crystal & space group & experimental value & functional & result \\
\hline
PbO & P63mc & PbO (phase not stated): band gap = 1.9 eV (298 K) & hybrid DFT (HSE06) & theoretical electronic band gap 2.4 eV \\
orthorhombic Co$_{5}$Nb & Cmmm & - & MACE-MPA-0 (machine-learned potential) & E$_{f}$ 0.0 eV per atom \\